Within r2SCAN+rVV10, intermetallic Ba₂AuAl [R3m, No. 160] is found to have a net spin magnetic moment including spin–orbit interaction of 0.65 μB per formula unit.